Computed values

With r2SCAN, we obtain for an O vacancy holding one H (charge 0; as H on metal; the missing O was bonded to 2 In and 1 Ga; nearest metals Ga at 2.0 Å, In at 2.1 Å, In at 2.2 Å, In at 3.2 Å and Zn at 3.3 Å) in amorphous In-Ga-Zn oxide (In:Ga:Zn = 1:2:1) (remark: not checked against measurements; a learned potential made the glass; it may ionize in a larger cell; this form is never the stable one in HSE06) a standard deviation of the whole ESR pattern from In, Ga and H hyperfine splittings of 399.5 mT, a standard deviation of the whole ESR pattern from In, Ga and H hyperfine splittings (without the nucleus that adds most) of 120.1 mT and a participation ratio of the spin (as a share of a cell of about 170 atoms) of 0.049.
Calculations on the nitrogen–arsenic complex (N<sub>O</sub>–As<sub>Ge</sub>) in rutile germanium dioxide (P4<sub>2</sub>/mnm) (charge 0, Cs symmetry, local vibrational mode: the only one) with PBEsol at r2SCAN's lattice (remark: its lab check passed, but had no case like this) yield a harmonic wavenumber of 952 cm-1.
With rev-vdW-DF2, we obtain for an ordered monolayer of the alcohol C8H18O (R-OH → RO* + ½ H2, R = octyl) on bare Pt(111) (4.28 molecules per nm², 2 per cell) (remark: this kind of calculation missed its lab check; such changes were mostly too negative) a change in work function on coating of -1.41 eV.
Calculations on a C atom (in a molecule with no bond to the surface; bonded to 3 H and Hf) of intact adsorbed Hf(MeCp)2Me(OMe) on hydroxylated α-Al2O3(0001), with 15.3 bridging OH per nm² (coverage 0.73 per nm²) with PBEsol ΔSCF on r2SCAN+rVV10 geometries (remark: not checked against measurements) yield a core-level C 1s binding-energy shift (relative to C bonded to 3 H and Hf in gaseous Hf(MeCp)2Me(OMe)) of -0.58 eV.
Calculations on the splitting of surface-bound SiH<sub>3</sub>Cl into adsorbed SiH<sub>2</sub>Cl and one hydrogen adatom on the silicon-terminated (10-12) face of TaSi<sub>2</sub> precovered with 15.7 fluorine atoms per square nanometer (supercell area of 1.53 nm²) with harmonic transition-state theory on rev-vdW-DF2 (remark: this method missed its lab check on clean surfaces' barriers; the layer has a lower arrangement that the search missed; the surface itself rearranges; counts from the reactant's rearranged layer; the top may be too high, as its layer is in a higher form than the reactant's; the search may have missed a lower arrangement of the layer; may include a further rebuilding of the surface; the saddle is mainly another motion than the bond's breaking) yield a log10 of the reaction probability per collision from the gas (300 °C, if the layer doesn't block it) of -11.7.
With rev-vdW-DF2 with spin-orbit coupling, we obtain for the AbC AbC-stacked ZrSSe/HfSe<sub>2</sub> heterobilayer with ZrSSe on top, ordered Se-Zr-S from the bottom (stacking order: bottom → top, anions: uppercase, in-plane lattices: strained to match) (remark: not checked against measurements; rough, as the gap is nearly or fully closed) a valence band maximum relative to the vacuum above (at Γ) of -5.475 eV, a share of the valence band maximum on layer 1 from the bottom of 98 %, a share of the valence band maximum on layer 2 from the bottom of 2 %, a conduction band minimum relative to the vacuum above (at M) of -5.344 eV, a share of the conduction band minimum on layer 1 from the bottom of 7 % and a share of the conduction band minimum on layer 2 from the bottom of 93 %.
Calculations on interstitial H near the interface of SiO<sub>2</sub> on the polar faces of Al<sub>0.25</sub>Ga<sub>0.75</sub>N (N-face (000-1) Al<sub>0.25</sub>Ga<sub>0.75</sub>N/SiO<sub>2</sub> interface 2, 4.8 Å on the Al<sub>0.25</sub>Ga<sub>0.75</sub>N side, bonded to 1 N in charge state +1, to 3 Al in charge state -1) with TASK (remark: one site in one model; the same calculation in HSE06 missed its lab check) yield an effective correlation energy U (charge 0) of -2.34 eV.
With HSE06, we obtain for Mg on Al's site next to a vacancy of Al in wurtzite AlN (P63mc) (net spin 2 μB at charge 0 and 3 μB at charge -1) (remark: the spin is unsure; may be a broken-symmetry spin state; such values missed their lab check) a relaxation energy (charge 0, from the geometry of charge -1) of 0.46 eV, a Huang Rhys factor (charge 0, from the geometry of charge -1) of 7.0, an effective phonon energy (charge 0, along the 0/-1 configuration coordinate) of 51 meV, a relaxation energy (charge -1, from the geometry of charge 0) of 0.45 eV, a Huang Rhys factor (charge -1, from the geometry of charge 0) of 6.9 and an effective phonon energy (charge -1, along the 0/-1 configuration coordinate) of 50 meV.
With r2SCAN on HSE06 geometries, we obtain for the vacancy–tellurium complex (V<sub>Ga</sub>–Te<sub>P</sub>) in gallium phosphide (GaP) (charge -1, spin 1/2, about Cs symmetry, nucleus: P with 3 Ga at 2.35 Å, with the most spin) a net spin on the atom (in its Voronoi cell) of 0.583 electrons.
With r2SCAN, we obtain for the scandium–magnesium complex (Sc<sub>Hf</sub>–Mg<sub>Hf</sub>) in monoclinic hafnium oxide (charge state -1) a Bader charge of O (one atom 1.2 Å from the defect's centre) of -1.38 e, a Bader charge of O (one atom 1.9 Å from the defect's centre) of -0.74 e, a Bader charge of O (one atom 2.4 Å from the defect's centre) of -1.31 e, a Bader charge of O (one atom 2.7 Å from the defect's centre) of -1.38 e, a Bader charge of O (one atom 2.9 Å from the defect's centre) of -1.35 e and a Bader charge of O (one atom 3.0 Å from the defect's centre, the lower in value of 2 sorts there) of -1.38 e.
With PBEsol ΔSCF on r2SCAN+rVV10 geometries, we obtain for a C atom (bonded to 3 H and Si; one of 2 alike) of intact adsorbed SiMe2Cl2 on clean TiN(100) surface (adsorption density 0.86 nm⁻²) (remark: not checked against measurements; partly dissociated, with a bond stretched by over 18%; at best metastable, as a reacted form is lower) a core-level C 1s binding-energy shift (relative to C bonded to 3 H and Si in gaseous SiMe2Cl2, after adding the adsorbate-free surface's work function) of -2.71 eV.
Calculations on an O atom (bonded to 3 Ga and 1 Zn; 3.06 Å from the defect) at an O vacancy with one H 3.9 Å away (charge -1; as H on metal; the missing O was bonded to 2 Ga and 2 Zn; the metals nearest to the vacant site are Ga at 1.4 Å, Ga at 1.7 Å, Ga at 2.1 Å, Ga at 3.0 Å and Ga at 3.6 Å) in amorphous gallium zinc oxide with an atomic Ga:Zn ratio of 5:1 with HSE06 on r2SCAN geometries (remark: such values missed their lab check; a learned potential made the glass; metals trap two of the electrons) yield a quadrupole coupling C_Q of ¹⁷O of -2.03 MHz.
With PBEsol on HSE06 geometries, we obtain for cobalt in an interstitial position (Co<sub>i</sub>) in zinc-blende SiGe (an ordered alloy, charge 0, spin 3/2, about Td symmetry, nucleus: Ge with 4 Si at 2.40 to 2.41 Å, 4.86 Å from the atom with the most spin, mean of 4 alike) (remark: not a gapped ground state in this method) a net spin on the atom (in its Voronoi cell) of 0.015 electrons.
Calculations on gaseous Ru(C6H6)(chd) (name: (benzene)(1,3-cyclohexadiene)ruthenium) with G0W0@ωB97X-D3(BJ)//ωB97X-D3(BJ) (remark: not checked against measurements) yield a binding energy of occupied level 19 (counted from the highest, with levels of like energy grouped) of 16.4 eV, a binding energy of occupied level 20 (counted from the highest, with levels of like energy grouped) of 17.9 eV, a binding energy of occupied level 21 (counted from the highest, with levels of like energy grouped) of 18.8 eV, a binding energy of occupied level 22 (counted from the highest, with levels of like energy grouped) of 19.3 eV, a binding energy of occupied level 23 (counted from the highest, with levels of like energy grouped) of 20.0 eV and a binding energy of occupied level 24 (counted from the highest, with levels of like energy grouped) of 22.4 eV.
With PBE0-D3(BJ)/SMD//B3LYP-D4, we obtain for the aqueous cleavage of the Si-O bond of Si(OH)3-OAl(OH)3⁻ (a cluster model of a silicate of Al) by water (helped by H3PO4) (associative attack at 1 molar etchant, with 3 more water molecules included explicitly) (remark: this method missed its lab check; the metal has fewer neighbors than in many solids, so may react far more easily than its film; the metal may hold too few waters; forms with a further bridge, which can be much lower, were left out) a Gibbs energy barrier at 25 °C (largest rise from the reactants or any minimum reached first) of 66.2 kJ/mol and a log10 of the Eyring rate per bond in s⁻¹ (25 °C, 1 mol/L of etchant) of 1.2.
With PBEsol ΔSCF on r2SCAN geometries, we obtain for a Ti atom (bonded to 1 H at 1.77 Å and 6 N at 2.11 to 2.17 Å; bonded to the added H; 2.1 Å into the electrode from the electrode's outer plane) at interstitial H (3.2 Å into the electrode from the electrode's outer plane) in a stack of amorphous HfO2 between TiN(001) electrodes (remark: atoms' shifts narrowly missed their lab check; one small model of the interface; the stack has a lower, rebuilt form) a core-level Ti 2p binding-energy shift (relative to the same atom without the defect) of -0.05 eV, an initial-state part of the Ti 2p shift (relative to the same atom without the defect) of -0.04 eV and a final-state (screening) part of the Ti 2p shift (relative to the same atom without the defect) of -0.01 eV.
With LAK with a full core hole on r2SCAN geometries, we obtain for an O atom (neighbours Zn at 1.87 Å (which has 3 O), Zn at 1.99 Å (4 O), Zn at 2.00 Å (4 O), Zn at 2.03 Å (4 O); 2.8 Å from the defect) at an O vacancy (charge +2; the missing O was bonded to 1 In and 3 Zn; nearest metals Zn at 1.6 Å, Zn at 2.2 Å, Zn at 2.2 Å, In at 3.2 Å and In at 3.3 Å) in amorphous indium zinc oxide with an atomic In:Zn ratio of 1:2 (broadening width 1 eV, energies corrected to reproduce the experimental peak in ZnO) (remark: not checked against measurements; a learned potential made the glass; includes a lasting rearrangement of the glass) a peak cross-section of the O K-edge absorption (1st of 4 peaks) of 0.99 Mb, a peak cross-section of the O K-edge absorption (2nd of 4 peaks) of 0.91 Mb, a peak cross-section of the O K-edge absorption (3rd of 4 peaks) of 0.45 Mb and a peak cross-section of the O K-edge absorption (4th of 4 peaks) of 0.43 Mb.
Calculations on the reaction Si-C + CH3OH → Si-OCH3 + H-C of one molecule with one Si-C bond in a-SiC:H with 42 at.% H (modeled as Si<sub>40</sub>C<sub>44</sub>H<sub>60</sub>) (at one 1.88 Å bond chosen for a low-lying TS, where the attacked Si has 4 C neighbors and the leaving C has 4 Si, at 85°, 119° and 137° to the bond) with PBE0-D3(BJ) on r2SCAN+rVV10 geometries (remark: the glass is a bond-switching model) yield a computed gap of the cell at Γ (before the molecule comes) of 4.32 eV and a computed gap of the cell at Γ (with the molecule beside it, before it reacts) of 4.33 eV.
Calculations on the band of the bend of NH bonded to two Si (2 modes per cell) at the reacting site before the step Ru(dmbd)(CO)3 → Ru(dmbd)(CO)2* + CO (dmbd = 2,3-dimethylbutadiene) on β-Si<sub>3</sub>N<sub>4</sub>(0001) with 6.0 NH<sub>2</sub>/nm² and 6.0 NH/nm² (1.5 nm² surface cell) with r2SCAN+rVV10 (remark: not checked against measurements) yield an infrared intensity (per cell, field normal to the surface) of 25 km/mol.
Calculations on the reaction Zn-O-H* + Zr(NMe2)4 → Zn-O-Zr(NMe2)3* + HNMe2 (next cycle's ligand exchange; following O-H* + ZnMe2 → O-ZnMe* + CH4 and then O-ZnMe* + H2O → O-Zn(OH)* + CH4; the grafted Zn is bonded to one O and one OH of the surface) on α-cristobalite SiO<sub>2</sub>(101) with a single-silanol density of 4.9 nm⁻² (cell area 1.63 nm²) with RPBE//r2SCAN+rVV10 (remark: r2SCAN+rVV10 missed its lab check on barriers; a barrierless path may exist) yield an activation barrier (from the adsorbed state) of 0.00 eV, a transition-state energy (relative to the separated reactants) of 0.00 eV, a reverse barrier (from the adsorbed products) of 1.23 eV and an overall barrier (largest rise from any state to a later one, desorption included) of 0.26 eV.
With r2SCAN, we obtain for potassium diffusion via vacancies in zirconium diboride (ZrB<sub>2</sub>) (P6/mmm) (Zr-site substitutional–vacancy pair, vacancy also on the Zr site) (remark: not checked against measurements; activation energies built on it missed their lab check) a migration barrier (within the (001) plane) of 4.96 eV, a upper bound on the migration barrier (in all three dimensions) of 8.14 eV and a top of the highest hop in which the guest moves (above the lowest guest-vacancy pair) of 1.72 eV.
Calculations on an O atom (bonded to 3 In and 1 Zn; 2.95 Å from the defect) at an O vacancy (charge 0; the missing O was bonded to 3 In and 1 Zn; nearest metals In at 1.6 Å, In at 2.1 Å, In at 2.4 Å, Zn at 2.7 Å and In at 3.7 Å) in amorphous indium zinc oxide with an atomic In:Zn ratio of 2:1 with r2SCAN (remark: such values missed their lab check; a learned potential made the glass; it may ionize in a larger cell) yield a quadrupole coupling C_Q of ¹⁷O of -1.29 MHz and a field-gradient asymmetry η of 0.62.
Calculations on the etch step (*Si)CH3 + H(g) → *Si• + CH4(g) (H• breaking the last C-Si back bond, from the C side; once the site has reacted with 2 H2) on 4H-SiC(000-1), with one H on each top C atom (0.98 nm² cell) with transition-state theory on rev-vdW-DF2//r2SCAN+rVV10 (remark: r2SCAN+rVV10 missed its lab check on barriers; a lower path may exist; on the hexagonally stacked one of this polytype's two terraces; semilocal DFT tends to lower or remove radicals' barriers) yield a log10 of the rate of crossing the barrier in s⁻¹ (from the gas at 1 Torr, per free site, 25 °C) of 3.9, a log10 of the rate of crossing the barrier in s⁻¹ (from the gas at 1 Torr, per free site, 250 °C) of 4.5, a log10 of the rate of crossing the barrier in s⁻¹ (from the gas at 1 Torr, per free site, 600 °C) of 4.9 and a log10 of the rate constant of crossing the barrier in s⁻¹ (from the adsorbed state, 25 °C) of 8.8.
Calculations on the sulfur–sulfur complex (S<sub>O</sub>–S<sub>O</sub>) in beta-gallium oxide (defect charge +2, O site with CN = 3, host d(O–Ga) = 1.84–1.94 Å) with r2SCAN (remark: such values missed their lab check, which had only other elements) yield an initial-state Ga 2p binding-energy shift from the perfect crystal (mean over 2 atoms 2.6 Å from the defect's centre) of 1.23 eV, an initial-state Ga 2p binding-energy shift from the perfect crystal (mean over 2 atoms 2.7 Å from the defect's centre) of 1.00 eV and an initial-state Ga 2p binding-energy shift from the perfect crystal (mean over 2 atoms 3.5 Å from the defect's centre) of 1.12 eV.
Calculations on bismuth at the titanium position (Bi<sub>Ti</sub>) in anatase titanium dioxide (I4<sub>1</sub>/amd) (net spin moment: 1 μB for charge 0, 0 μB for charge -1) with r2SCAN (remark: one charge is never the lowest (negative U)) yield a mass-weighted displacement ΔQ between the charge states (0/-1) of 1.43 amu^½ Å and a largest displacement of an atom between the charge states (0/-1) of 0.11 Å.
Calculations on Bi on Zn's site in wurtzite ZnO (P63mc) (charge +2, spin 1/2, about C3v symmetry, nucleus: Bi with 4 O at 2.10 to 2.11 Å, part of the defect, 2.1 Å from the atom with the most spin) with r2SCAN on HSE06 geometries yield a net spin on the atom (in its Voronoi cell) of 0.134 electrons.
Calculations on P replacing Si at the coincidence interface between Si-terminated NiSi<sub>2</sub>(111) and Si-terminated 3C-SiC(111) (most energetically favourable site, 1 impurity atom per 1.13 nm², cell matching 9:13, misorientation 13.9°, strain on SiC 2.9%/2.9%) with r2SCAN (remark: an idealized interface, with no sites tried inside the SiC) yield a shortest P-Ni distance from the solute of 2.27 Å, a shortest P-Si distance from the solute of 2.30 Å, a Bader charge of the P solute of -0.84 e and a Voronoi volume of the P solute of 15.5 Å³.
Calculations on the reaction GeH3SiH3(g) → GeH3* + SiH3* (dissociative adsorption) at the two atoms of one dimer (bare Si and bare Si) on otherwise chlorine-terminated Si(001)-2×1 surface (cell area 2.36 nm²) with HSE06-D3(BJ)//r2SCAN+rVV10 (remark: its k-points omit Γ, so the gap may be too wide) yield a computed gap of the thin slab with its surface states (before the step) of 1.56 eV, a highest occupied level of the slab (before the step, relative to vacuum) of -6.32 eV, a lowest unoccupied level of the slab (before the step, relative to vacuum) of -4.76 eV, a computed gap of the thin slab with its surface states (at the transition state) of 1.69 eV and a computed gap of the thin slab with its surface states (with the products adsorbed) of 2.29 eV.
With ωB97M-V//r2SCAN+rVV10, we obtain for the etch reaction CuCl(s) + 2 PEt3(g) → CuCl(PEt3)2(g) of bulk CuCl (F-43m) (remark: only r2SCAN+rVV10 has a lab check's verdict) an overall reaction energy per atom removed of -0.83 eV.
With LDA, we obtain for rs-AlN with 12.5 cation% Ga and 12.5 cation% Y (no applied stress, one SQS realization with cell contents Al<sub>36</sub>Ga<sub>6</sub>Y<sub>6</sub>N<sub>48</sub>) (remark: the same calculation in r2SCAN+rVV10 missed its lab check) an energy relative to the wurtzite phase of 293.6 meV per formula unit.
Calculations on Cd-doped wurtzite ZnS with Cd on 33.3% of cation sites (no applied stress, one SQS realization with cell contents Zn<sub>32</sub>Cd<sub>16</sub>S<sub>48</sub>) with r2SCAN (remark: not checked against measurements) yield a longitudinal sound speed along c at open circuit of 5.38 km/s.
With LDA + Kubo-Greenwood on PBEsol geometries, we obtain for random substitution of ruthenium by copper in ruthenium (Ru) (P6<sub>3</sub>/mmc) (defect-to-lattice-site ratio 3.1:100, frozen ions, orientationally averaged) a residual resistivity of 13.0 μΩ cm and a residual resistivity per defect concentration of 4.2 μΩ cm per % of sites.